Relaxed structures from a DFT study of the reaction SiCl3* → SiCl2* + Cl* (further dissociation; following Si2Cl6 → SiCl3* + SiCl3*; the grafted Si is bonded to no atom of the surface; SiCl3 = trichlorosilyl) on bare TiN(100)

They can include metastable forms and reference structures, such as a clean host or a free molecule. Learned potentials proposed many of the starting structures, and made any amorphous part.

A slab (Cl6N52Si2Ti52), relaxed in r2SCAN+rVV10 with the first 52 atoms held:
112
Lattice="10.77 0 0 0 10.77 0 0 0 22.5" pbc="T T F"
N 0 0 6
Ti 2.071 0.414 6
N 4.142 0.828 6
Ti 6.213 1.243 6
N 8.285 1.657 6
Ti 10.356 2.071 6
N 1.657 2.485 6
Ti 3.728 2.9 6
N 5.799 3.314 6
Ti 7.87 3.728 6
N 9.941 4.142 6
Ti 1.243 4.557 6
N 3.314 4.971 6
Ti 5.385 5.385 6
N 7.456 5.799 6
Ti 9.527 6.213 6
N 0.828 6.628 6
Ti 2.9 7.042 6
N 4.971 7.456 6
Ti 7.042 7.87 6
N 9.113 8.285 6
Ti 0.414 8.699 6
N 2.485 9.113 6
Ti 4.557 9.527 6
N 6.628 9.941 6
Ti 8.699 10.356 6
Ti 0 0 8.112
N 2.071 0.414 8.112
Ti 4.142 0.828 8.112
N 6.213 1.243 8.112
Ti 8.285 1.657 8.112
N 10.356 2.071 8.112
Ti 1.657 2.485 8.112
N 3.728 2.9 8.112
Ti 5.799 3.314 8.112
N 7.87 3.728 8.112
Ti 9.941 4.142 8.112
N 1.243 4.557 8.112
Ti 3.314 4.971 8.112
N 5.385 5.385 8.112
Ti 7.456 5.799 8.112
N 9.527 6.213 8.112
Ti 0.828 6.628 8.112
N 2.9 7.042 8.112
Ti 4.971 7.456 8.112
N 7.042 7.87 8.112
Ti 9.113 8.285 8.112
N 0.414 8.699 8.112
Ti 2.485 9.113 8.112
N 4.557 9.527 8.112
Ti 6.628 9.941 8.112
N 8.699 10.356 8.112
N 0.003 0.001 10.245
Ti 2.08 0.433 10.239
N 4.139 0.832 10.247
Ti 6.195 1.246 10.226
N 8.285 1.663 10.244
Ti 10.372 2.094 10.232
N 1.654 2.489 10.241
Ti 3.701 2.898 10.24
N 5.798 3.316 10.243
Ti 7.887 3.747 10.236
N 9.946 4.142 10.239
Ti 5.385 5.382 10.235
N 7.458 5.799 10.247
Ti 9.537 6.192 10.238
Ti 2.889 7.021 10.243
N 4.966 7.455 10.245
Ti 7.045 7.855 10.227
N 9.116 8.282 10.24
Ti 0.421 8.684 10.229
N 2.486 9.112 10.246
Ti 4.552 9.537 10.23
N 6.628 9.94 10.239
Ti 8.699 10.36 10.217
Ti 1.238 4.55 10.266
N 3.312 4.967 10.26
N 0.829 6.621 10.26
Ti 8.285 1.652 12.236
Ti 5.811 3.318 12.237
Ti 4.966 7.46 12.24
Ti 9.113 8.295 12.233
Ti 2.485 9.114 12.242
Ti 6.633 9.941 12.232
Ti 10.764 10.767 12.238
Ti 4.16 0.821 12.311
Ti 1.638 2.472 12.342
N 3.745 2.899 12.3
Ti 9.934 4.122 12.341
Ti 3.322 4.975 12.326
Ti 7.443 5.813 12.31
N 9.52 6.231 12.3
Ti 0.832 6.636 12.326
N 2.066 0.396 12.358
N 6.228 1.244 12.354
N 10.346 2.055 12.381
N 7.859 3.716 12.356
N 1.245 4.559 12.359
N 5.391 5.389 12.359
N 2.904 7.049 12.393
N 7.039 7.887 12.355
N 0.41 8.711 12.364
N 4.561 9.523 12.376
N 8.697 10.355 12.379
Si 2.488 2.583 14.847
Si 9.704 4.941 14.846
Cl 4.179 1.169 14.911
Cl 7.749 5.956 14.91
Cl 3.494 4.523 14.985
Cl 0.345 6.614 14.987
Cl 1.843 2.324 16.793
Cl 9.714 4.244 16.792

A slab (Cl6N52Si2Ti52), relaxed in r2SCAN+rVV10 with the first 52 atoms held:
112
Lattice="10.77 0 0 0 10.77 0 0 0 22.5" pbc="T T F"
N 0 0 6
Ti 2.071 0.414 6
N 4.142 0.828 6
Ti 6.214 1.243 6
N 8.285 1.657 6
Ti 10.356 2.071 6
N 1.657 2.485 6
Ti 3.728 2.9 6
N 5.799 3.314 6
Ti 7.87 3.728 6
N 9.942 4.142 6
Ti 1.243 4.557 6
N 3.314 4.971 6
Ti 5.385 5.385 6
N 7.456 5.799 6
Ti 9.527 6.214 6
N 0.828 6.628 6
Ti 2.9 7.042 6
N 4.971 7.456 6
Ti 7.042 7.87 6
N 9.113 8.285 6
Ti 0.414 8.699 6
N 2.485 9.113 6
Ti 4.557 9.527 6
N 6.628 9.942 6
Ti 8.699 10.356 6
Ti 0 0 8.112
N 2.071 0.414 8.112
Ti 4.142 0.828 8.112
N 6.214 1.243 8.112
Ti 8.285 1.657 8.112
N 10.356 2.071 8.112
Ti 1.657 2.485 8.112
N 3.728 2.9 8.112
Ti 5.799 3.314 8.112
N 7.87 3.728 8.112
Ti 9.942 4.142 8.112
N 1.243 4.557 8.112
Ti 3.314 4.971 8.112
N 5.385 5.385 8.112
Ti 7.456 5.799 8.112
N 9.527 6.214 8.112
Ti 0.828 6.628 8.112
N 2.9 7.042 8.112
Ti 4.971 7.456 8.112
N 7.042 7.87 8.112
Ti 9.113 8.285 8.112
N 0.414 8.699 8.112
Ti 2.485 9.113 8.112
N 4.557 9.527 8.112
Ti 6.628 9.942 8.112
N 8.699 10.356 8.112
N 0 0.001 10.227
Ti 2.055 0.402 10.239
N 4.139 0.828 10.247
Ti 6.213 1.258 10.225
N 8.285 1.657 10.249
Ti 10.356 2.056 10.225
N 1.66 2.486 10.247
Ti 3.744 2.911 10.239
N 5.799 3.312 10.227
Ti 7.848 3.74 10.237
N 9.94 4.144 10.244
Ti 1.256 4.558 10.226
Ti 5.388 5.365 10.241
Ti 9.514 6.227 10.239
N 0.826 6.63 10.245
Ti 2.9 7.042 10.237
N 4.973 7.454 10.245
Ti 7.055 7.857 10.239
Ti 0.411 8.719 10.241
Ti 4.543 9.526 10.226
N 6.629 9.94 10.245
Ti 8.721 10.344 10.237
N 3.316 4.973 10.252
N 7.455 5.799 10.254
N 9.115 8.285 10.254
N 2.484 9.111 10.252
Ti 4.137 0.816 12.243
Ti 8.285 1.657 12.244
Ti 1.662 2.498 12.243
Ti 9.942 4.14 12.236
Ti 0.825 6.616 12.24
Ti 4.975 7.468 12.24
Ti 6.627 9.944 12.236
Ti 10.768 0.032 12.322
Ti 5.801 3.282 12.322
Ti 3.307 4.984 12.315
N 5.382 5.398 12.301
Ti 7.461 5.804 12.319
Ti 9.108 8.28 12.319
N 0.418 8.686 12.302
Ti 2.492 9.1 12.315
N 2.081 0.428 12.358
N 6.217 1.23 12.376
N 10.353 2.084 12.376
N 3.718 2.886 12.357
N 7.885 3.721 12.357
N 1.239 4.555 12.381
N 9.534 6.205 12.371
N 2.9 7.042 12.353
N 7.036 7.879 12.371
N 4.56 9.529 12.381
N 8.685 10.363 12.357
Si 5.643 4.055 14.81
Si 0.157 10.029 14.811
Cl 3.707 5.071 14.975
Cl 7.055 5.719 14.981
Cl 9.515 8.365 14.981
Cl 2.093 9.012 14.974
Cl 10.768 0.106 16.693
Cl 5.803 3.205 16.691

A slab (Cl6N52Si2Ti52), relaxed in r2SCAN+rVV10 with the first 52 atoms held:
112
Lattice="10.77 0 0 0 10.77 0 0 0 22.5" pbc="T T F"
N 0 0 6
Ti 2.071 0.414 6
N 4.142 0.828 6
Ti 6.214 1.243 6
N 8.285 1.657 6
Ti 10.356 2.071 6
N 1.657 2.485 6
Ti 3.728 2.9 6
N 5.799 3.314 6
Ti 7.87 3.728 6
N 9.942 4.142 6
Ti 1.243 4.557 6
N 3.314 4.971 6
Ti 5.385 5.385 6
N 7.456 5.799 6
Ti 9.527 6.214 6
N 0.828 6.628 6
Ti 2.9 7.042 6
N 4.971 7.456 6
Ti 7.042 7.87 6
N 9.113 8.285 6
Ti 0.414 8.699 6
N 2.485 9.113 6
Ti 4.557 9.527 6
N 6.628 9.942 6
Ti 8.699 10.356 6
Ti 0 0 8.112
N 2.071 0.414 8.112
Ti 4.142 0.828 8.112
N 6.214 1.243 8.112
Ti 8.285 1.657 8.112
N 10.356 2.071 8.112
Ti 1.657 2.485 8.112
N 3.728 2.9 8.112
Ti 5.799 3.314 8.112
N 7.87 3.728 8.112
Ti 9.942 4.142 8.112
N 1.243 4.557 8.112
Ti 3.314 4.971 8.112
N 5.385 5.385 8.112
Ti 7.456 5.799 8.112
N 9.527 6.214 8.112
Ti 0.828 6.628 8.112
N 2.9 7.042 8.112
Ti 4.971 7.456 8.112
N 7.042 7.87 8.112
Ti 9.113 8.285 8.112
N 0.414 8.699 8.112
Ti 2.485 9.113 8.112
N 4.557 9.527 8.112
Ti 6.628 9.942 8.112
N 8.699 10.356 8.112
N 0.003 -0.001 10.235
Ti 2.075 0.393 10.206
N 4.147 0.831 10.239
Ti 6.229 1.258 10.232
Ti 10.344 2.052 10.241
N 1.659 2.487 10.242
Ti 3.74 2.915 10.226
N 5.797 3.312 10.224
Ti 7.85 3.722 10.244
N 9.94 4.144 10.246
Ti 1.259 4.566 10.22
N 3.315 4.977 10.244
Ti 5.384 5.363 10.23
Ti 9.511 6.23 10.243
N 0.823 6.63 10.245
Ti 2.896 7.052 10.217
N 4.973 7.452 10.238
Ti 7.053 7.861 10.233
Ti 0.424 8.715 10.246
Ti 4.539 9.522 10.212
N 6.627 9.94 10.248
N 8.286 1.657 10.252
N 7.452 5.794 10.25
N 9.116 8.287 10.254
N 2.488 9.111 10.264
Ti 8.714 10.353 10.28
Ti 4.124 0.824 12.234
Ti 1.666 2.524 12.232
Ti 9.954 4.162 12.241
Ti 0.839 6.635 12.244
Ti 4.971 7.453 12.233
Ti 6.552 9.935 12.232
Ti 0.157 0.024 12.279
N 2.097 0.433 12.349
N 6.2 1.23 12.349
Ti 8.254 1.747 12.298
N 3.713 2.893 12.349
Ti 5.767 3.289 12.319
Ti 3.306 4.979 12.307
N 5.372 5.395 12.295
Ti 7.44 5.771 12.315
N 2.901 7.036 12.315
N 7.021 7.87 12.343
Ti 9.088 8.179 12.299
N 0.422 8.689 12.329
N 4.569 9.526 12.342
N 10.367 2.089 12.355
N 7.873 3.73 12.37
N 1.241 4.558 12.376
N 9.532 6.201 12.396
Ti 2.528 9.079 12.496
N 8.675 10.348 12.499
Si 9.388 10.488 14.168
Si 5.581 4.051 14.823
Cl 2.56 9.033 14.801
Cl 3.659 5.095 14.938
Cl 8.108 1.226 14.993
Cl 7.016 5.696 14.98
Cl 8.799 8.605 14.991
Cl 5.68 3.254 16.728

A slab (Cl6N52Si2Ti52), relaxed in r2SCAN+rVV10 with the first 52 atoms held:
112
Lattice="10.77 0 0 0 10.77 0 0 0 22.5" pbc="T T F"
N 0 0 6
Ti 2.071 0.414 6
N 4.142 0.828 6
Ti 6.214 1.243 6
N 8.285 1.657 6
Ti 10.356 2.071 6
N 1.657 2.485 6
Ti 3.728 2.9 6
N 5.799 3.314 6
Ti 7.87 3.728 6
N 9.942 4.142 6
Ti 1.243 4.557 6
N 3.314 4.971 6
Ti 5.385 5.385 6
N 7.456 5.799 6
Ti 9.527 6.214 6
N 0.828 6.628 6
Ti 2.9 7.042 6
N 4.971 7.456 6
Ti 7.042 7.87 6
N 9.113 8.285 6
Ti 0.414 8.699 6
N 2.485 9.113 6
Ti 4.557 9.527 6
N 6.628 9.942 6
Ti 8.699 10.356 6
Ti 0 0 8.112
N 2.071 0.414 8.112
Ti 4.142 0.828 8.112
N 6.214 1.243 8.112
Ti 8.285 1.657 8.112
N 10.356 2.071 8.112
Ti 1.657 2.485 8.112
N 3.728 2.9 8.112
Ti 5.799 3.314 8.112
N 7.87 3.728 8.112
Ti 9.942 4.142 8.112
N 1.243 4.557 8.112
Ti 3.314 4.971 8.112
N 5.385 5.385 8.112
Ti 7.456 5.799 8.112
N 9.527 6.214 8.112
Ti 0.828 6.628 8.112
N 2.9 7.042 8.112
Ti 4.971 7.456 8.112
N 7.042 7.87 8.112
Ti 9.113 8.285 8.112
N 0.414 8.699 8.112
Ti 2.485 9.113 8.112
N 4.557 9.527 8.112
Ti 6.628 9.942 8.112
N 8.699 10.356 8.112
N 0.001 0.002 10.236
Ti 2.054 0.401 10.239
N 4.145 0.83 10.244
Ti 6.238 1.263 10.216
Ti 10.326 2.068 10.206
N 1.657 2.49 10.242
Ti 3.749 2.912 10.223
N 5.798 3.311 10.222
Ti 7.847 3.713 10.229
N 9.938 4.145 10.24
Ti 1.259 4.566 10.232
N 3.319 4.972 10.244
Ti 5.391 5.363 10.226
Ti 9.513 6.222 10.237
N 0.823 6.629 10.248
Ti 2.895 7.041 10.231
N 4.977 7.454 10.238
Ti 7.065 7.862 10.239
N 2.483 9.11 10.248
Ti 4.54 9.527 10.23
N 6.629 9.942 10.243
Ti 8.718 10.369 10.244
N 8.283 1.658 10.269
N 7.455 5.792 10.252
N 9.115 8.29 10.254
Ti 0.412 8.705 10.288
Ti 4.133 0.829 12.235
Ti 1.684 2.524 12.233
Ti 9.928 4.125 12.236
Ti 0.835 6.541 12.244
Ti 5.001 7.454 12.233
Ti 6.615 9.957 12.239
Ti 10.752 0.154 12.279
N 6.203 1.233 12.339
N 10.362 2.102 12.341
N 3.721 2.888 12.348
Ti 5.787 3.286 12.314
N 7.87 3.727 12.318
Ti 3.327 4.985 12.313
N 5.383 5.392 12.29
Ti 7.448 5.782 12.313
N 2.908 7.036 12.33
Ti 9.021 8.237 12.299
Ti 2.591 9.098 12.292
N 8.689 10.357 12.328
N 2.083 0.433 12.356
N 1.242 4.553 12.39
N 9.528 6.197 12.357
N 7.029 7.87 12.382
N 4.571 9.531 12.391
Ti 8.251 1.668 12.501
N 0.423 8.67 12.499
Si 0.289 9.373 14.168
Cl 8.301 1.685 14.806
Si 5.636 4.012 14.838
Cl 3.698 5.096 14.925
Cl 7.072 5.664 14.972
Cl 9.543 8.106 14.993
Cl 2.181 8.749 14.984
Cl 5.665 3.271 16.759

A slab (Cl6N52Si2Ti52), relaxed in r2SCAN+rVV10 with the first 52 atoms held:
112
Lattice="10.77 0 0 0 10.77 0 0 0 22.5" pbc="T T F"
N 0 0 6
Ti 2.071 0.414 6
N 4.142 0.828 6
Ti 6.214 1.243 6
N 8.285 1.657 6
Ti 10.356 2.071 6
N 1.657 2.485 6
Ti 3.728 2.9 6
N 5.799 3.314 6
Ti 7.87 3.728 6
N 9.942 4.142 6
Ti 1.243 4.557 6
N 3.314 4.971 6
Ti 5.385 5.385 6
N 7.456 5.799 6
Ti 9.527 6.214 6
N 0.828 6.628 6
Ti 2.9 7.042 6
N 4.971 7.456 6
Ti 7.042 7.87 6
N 9.113 8.285 6
Ti 0.414 8.699 6
N 2.485 9.113 6
Ti 4.557 9.527 6
N 6.628 9.942 6
Ti 8.699 10.356 6
Ti 0 0 8.112
N 2.071 0.414 8.112
Ti 4.142 0.828 8.112
N 6.214 1.243 8.112
Ti 8.285 1.657 8.112
N 10.356 2.071 8.112
Ti 1.657 2.485 8.112
N 3.728 2.9 8.112
Ti 5.799 3.314 8.112
N 7.87 3.728 8.112
Ti 9.942 4.142 8.112
N 1.243 4.557 8.112
Ti 3.314 4.971 8.112
N 5.385 5.385 8.112
Ti 7.456 5.799 8.112
N 9.527 6.214 8.112
Ti 0.828 6.628 8.112
N 2.9 7.042 8.112
Ti 4.971 7.456 8.112
N 7.042 7.87 8.112
Ti 9.113 8.285 8.112
N 0.414 8.699 8.112
Ti 2.485 9.113 8.112
N 4.557 9.527 8.112
Ti 6.628 9.942 8.112
N 8.699 10.356 8.112
N 0.001 0.003 10.236
Ti 2.053 0.429 10.243
N 4.137 0.83 10.246
Ti 6.203 1.263 10.216
N 8.284 1.66 10.243
Ti 10.377 2.078 10.205
Ti 3.719 2.907 10.233
N 5.793 3.31 10.224
Ti 7.849 3.738 10.228
N 9.941 4.147 10.24
Ti 1.265 4.541 10.227
N 3.319 4.971 10.249
Ti 5.392 5.357 10.226
N 7.457 5.796 10.247
Ti 9.519 6.227 10.238
N 0.828 6.624 10.25
Ti 2.895 7.036 10.227
N 4.977 7.451 10.238
Ti 7.063 7.855 10.238
Ti 4.536 9.526 10.23
N 6.626 9.941 10.24
Ti 8.721 10.345 10.238
N 1.659 2.49 10.269
N 9.118 8.286 10.251
Ti 0.417 8.71 10.284
N 2.483 9.115 10.25
Ti 4.134 0.835 12.247
Ti 8.251 1.663 12.233
Ti 9.938 4.125 12.236
Ti 0.834 6.551 12.238
Ti 5.003 7.453 12.232
Ti 6.609 9.956 12.232
Ti 10.744 0.152 12.279
N 2.083 0.415 12.32
N 10.333 2.095 12.343
N 3.732 2.896 12.331
Ti 5.802 3.287 12.32
N 7.879 3.716 12.35
Ti 3.327 4.989 12.311
N 5.39 5.393 12.287
Ti 7.458 5.774 12.313
N 2.908 7.037 12.328
Ti 9.02 8.25 12.299
Ti 2.595 9.089 12.291
N 6.214 1.234 12.373
N 1.244 4.567 12.365
N 9.532 6.198 12.353
N 7.031 7.872 12.38
N 4.571 9.53 12.391
N 8.683 10.367 12.358
Ti 1.689 2.526 12.505
N 0.424 8.671 12.498
Si 0.3 9.378 14.169
Cl 1.667 2.414 14.802
Si 5.623 4.073 14.814
Cl 3.79 5.232 14.957
Cl 7.127 5.667 14.958
Cl 9.565 8.093 14.998
Cl 2.195 8.776 14.977
Cl 5.747 3.234 16.696

A slab (Cl6N52Si2Ti52), relaxed in r2SCAN+rVV10 with the first 52 atoms held:
112
Lattice="10.77 0 0 0 10.77 0 0 0 22.5" pbc="T T F"
N 0 0 6
Ti 2.071 0.414 6
N 4.142 0.828 6
Ti 6.214 1.243 6
N 8.285 1.657 6
Ti 10.356 2.071 6
N 1.657 2.485 6
Ti 3.728 2.9 6
N 5.799 3.314 6
Ti 7.87 3.728 6
N 9.942 4.142 6
Ti 1.243 4.557 6
N 3.314 4.971 6
Ti 5.385 5.385 6
N 7.456 5.799 6
Ti 9.527 6.214 6
N 0.828 6.628 6
Ti 2.9 7.042 6
N 4.971 7.456 6
Ti 7.042 7.87 6
N 9.113 8.285 6
Ti 0.414 8.699 6
N 2.485 9.113 6
Ti 4.557 9.527 6
N 6.628 9.942 6
Ti 8.699 10.356 6
Ti 0 0 8.112
N 2.071 0.414 8.112
Ti 4.142 0.828 8.112
N 6.214 1.243 8.112
Ti 8.285 1.657 8.112
N 10.356 2.071 8.112
Ti 1.657 2.485 8.112
N 3.728 2.9 8.112
Ti 5.799 3.314 8.112
N 7.87 3.728 8.112
Ti 9.942 4.142 8.112
N 1.243 4.557 8.112
Ti 3.314 4.971 8.112
N 5.385 5.385 8.112
Ti 7.456 5.799 8.112
N 9.527 6.214 8.112
Ti 0.828 6.628 8.112
N 2.9 7.042 8.112
Ti 4.971 7.456 8.112
N 7.042 7.87 8.112
Ti 9.113 8.285 8.112
N 0.414 8.699 8.112
Ti 2.485 9.113 8.112
N 4.557 9.527 8.112
Ti 6.628 9.942 8.112
N 8.699 10.356 8.112
N 10.763 0.001 10.237
Ti 6.205 1.238 10.222
N 8.282 1.659 10.246
Ti 10.372 2.055 10.246
Ti 3.733 2.906 10.247
N 5.798 3.31 10.223
Ti 7.85 3.735 10.226
N 9.943 4.137 10.244
Ti 1.262 4.541 10.239
N 3.319 4.974 10.249
Ti 5.395 5.368 10.225
N 7.456 5.8 10.246
Ti 9.512 6.209 10.224
N 0.825 6.627 10.243
Ti 2.902 7.048 10.237
N 4.972 7.454 10.238
Ti 7.038 7.874 10.22
N 9.112 8.281 10.242
Ti 0.418 8.723 10.238
N 2.489 9.115 10.249
Ti 4.568 9.536 10.221
Ti 8.676 10.348 10.203
Ti 2.063 0.416 10.286
N 4.137 0.829 10.252
N 1.663 2.485 10.254
N 6.625 9.94 10.258
Ti 4.231 0.823 12.25
Ti 8.249 1.669 12.244
Ti 9.93 4.138 12.239
Ti 0.812 6.611 12.238
Ti 5.001 7.467 12.234
Ti 9.097 8.258 12.24
N 6.215 1.249 12.343
Ti 1.678 2.593 12.301
N 3.737 2.899 12.338
Ti 5.796 3.313 12.316
Ti 3.325 5.021 12.314
N 5.391 5.401 12.291
Ti 7.466 5.792 12.309
N 7.043 7.86 12.322
Ti 2.515 9.014 12.289
N 4.559 9.523 12.308
N 8.684 10.349 12.345
Ti 10.624 10.748 12.281
N 10.339 2.081 12.359
N 7.884 3.724 12.351
N 1.237 4.57 12.397
N 9.527 6.213 12.378
N 2.906 7.044 12.374
N 0.405 8.682 12.354
N 2.098 0.418 12.5
Ti 6.643 9.928 12.477
Si 1.412 0.264 14.172
Si 5.655 4.085 14.817
Cl 6.609 9.93 14.787
Cl 2.032 2.133 15.003
Cl 3.759 5.177 14.963
Cl 7.103 5.728 14.953
Cl 2.682 9.5 14.965
Cl 5.792 3.263 16.702
